Computed values

We ran r2SCAN on r2SCAN+rVV10 geometries on a surface O atom (bonded to H and Si, and to Y of the adsorbate; 0.1 Å above the adsorbate-free surface's top heavy atom) beside intact adsorbed Y(MeCp)3 on α-cristobalite SiO2(101) surface with 4.9 single silanol groups per nm² (coverage 0.61 × 10¹⁴ cm⁻²) and found that its ground-state Bader charge of O is -1.50 e and its final-state Bader charge of O, including the core-hole charge is -0.92 e. We ran r2SCAN+rVV10 on the reaction OH* + EtSH → SEt* + H2O (surface group's replacement) on hydroxylated bixbyite Y2O3(111), with 3.1 bridging OH per nm² (1.94 nm² cell) (remark: the saddle may be that of another motion) and found that its zero-point energy correction to the activation energy from the adsorbed state is -0.01 eV and its ZPE correction to the transition state energy, referenced to the separated reactants is 0.00 eV. When the etch step (*Si)2(*SiCl)Si• + CF3I(g) → (*Si)2(*SiCl)SiI + CF3(g) (the dangling bond taking I from CF3I) on Si(100)-(2×1), with one Cl on each dimer atom (1.18 nm² cell) is calculated with rev-vdW-DF2//r2SCAN+rVV10 (remark: not checked against measurements), the ΔE (separated reactants → separated products) is -0.47 eV, the E(adsorbed products) − E(separated reactants) is -0.63 eV and the desorption energy E_des of the volatile product is 0.16 eV. When tricarbonyl(trimethylenemethane)ruthenium adsorbed on a full inhibitor layer of pyridine (bound by pyridine + H* → C5H6N*; 1.4 per nm²) on amorphous TiO2 film surface with an areal OH density of 4.1/nm² (in-plane cell area 1.46 nm²) is calculated with transition-state theory on HSE06-D3(BJ)//r2SCAN+rVV10 (remark: not checked against measurements; one patch of a glass that a learned potential made; the reference layer relaxed to a lower form; with estimated vibrations), the Arrhenius activation energy Ea,des for desorption of the intact molecule, T = 250 °C is 0.73 eV, the lg(k_des/s⁻¹), molecular desorption, T = 150 °C is 8.9, the lg(k_des/s⁻¹), molecular desorption, T = 250 °C is 10.5 and the lg(k_des/s⁻¹), molecular desorption, T = 350 °C is 11.7. We ran r2SCAN+rVV10 on a shorted MIM structure with VN(001) plates and a (001)-oriented P4mm KNbO3 insulator (17 cation planes thick, ending in KO, rock-salt VN strained to fit the film, abrupt single-domain model, polarity named as it started) (remark: not checked against measurements; the film lost most of its polarization as it relaxed; carriers spilled into the film in r2SCAN+rVV10, so barriers and fields reflect a pinned band edge, not the interface) and found that its thickness-direction zero-field polarization of the structure midway through the film is 4.9 μC/cm². When the reaction Si(CH3)(N(C(CH3)(NCH3))(CH3))* → SiN(C(CH3)(NCH3))(CH3)* + CH3* on Cu(111) is calculated with rev-vdW-DF2 (remark: this method missed its lab check), the activation energy from the adsorbed reactant is 1.39 eV. We ran PBEsol on rescaled r2SCAN geometries on an unsupported nanowire of diameter 1.73 nm with its axis along [111], made of Nb (niobium) (No. 229) (37 atoms per unit cell) (remark: functionals differ widely on its moments; its moments gain little, and may vanish with more k-points) and found that its maximum atomic magnetic moment is 0.00 μ_B. When single W atom on freestanding pristine monolayer 1T-HfS2 (adsorption site, 48-atom periodic sheet) is calculated with r2SCAN+rVV10, the HOMO energy relative to the vacuum level on the atom's side is -5.79 eV and the bottom empty electronic level, measured from the vacuum level on the side where the atom sits is -4.58 eV.